DFT-PBEsol predicts that a titanium atom occupying an yttrium lattice site in Zn2Ni4Y2La (C2/m, No. 12) (1-in-8 replacement) has a substitution energy of 0.92 eV.
r2SCAN+D3(BJ)-ATM gives Mg substituting for Zn (site 1 of 2) in Cd2Hg3Zn3S8 (P-4) (1 in 6) a substitution energy of -1.34 eV.
PET-OMat-S (machine-learned potential) gives a molybdenum atom occupying a copper lattice site in cubic Cu3N (1-in-24 replacement) a substitution energy of 2.03 eV.
DFT (r2SCAN) predicts that a germanium atom occupying an antimony lattice site (site 3 of 3) in Ga4InAs2Sb3 (R3m, No. 160) (1-in-9 replacement) has a substitution energy of 0.71 eV.
MACE-MPA-0 (machine-learned potential) gives a copper atom occupying a zinc lattice site (site 3 of 4) in Zn4S3Se (R3m, No. 160) (1-in-16 replacement) a substitution energy of 1.27 eV.
DFT (r2SCAN) gives Pd substituting for In in CdIn2O4 (I41/amd) (1 in 8) (remark: doubtful) a substitution energy of 3.95 eV.
DFT-PBEsol gives a molybdenum atom occupying a magnesium lattice site in AlB2-type MgB2 (P6/mmm, No. 191) (1-in-8 replacement) a substitution energy of -0.89 eV.
DFT (LDA) gives a nickel atom occupying a copper lattice site in Ga5Cu (I4/mcm, No. 140) (1-in-4 replacement) (remark: doubtful: it includes the strain energy of another functional's geometry) a substitution energy of -1.14 eV.
DFT-PBEsol gives a zinc atom occupying a nickel lattice site in Al5NiTi (P4/mmm, No. 123) (1-in-4 replacement) (remark: doubtful) a substitution energy of 2.48 eV.
PET-OMAD-S (machine-learned potential) gives Pb substituting for Ga (next to 3 As and 1 P) in Ga7P4As3 (Imm2) (1 in 14) a substitution energy of 1.66 eV.
SevenNet-l3i5 (machine-learned potential) gives a hafnium atom occupying a lead lattice site (6-fold site) in Pb3O4 (P42/mbc, No. 135) (1-in-12 replacement) a substitution energy of -7.59 eV.
PET-OMat-S (machine-learned potential) predicts that Al substituting for Sn (9-fold site) in Ba3In2Sn3 (P21/m) (1 in 12) has a substitution energy of 1.10 eV.